When monoclinic GaYI4 (C2/m, #12) is calculated with r²SCAN+rVV10, the m_h* (harmonic average over directions) is 0.508 m0.